Q: What does r2SCAN+rVV10 give for a neutral Se atom on Ge's site in Ge(001) surface with a 2×1 surface unit cell and Cl termination (slab model with a 1.28 nm² lateral cell)?
A: The mean Se–host bond distance, layer 1, with the site's Cl absent is 2.53 Å.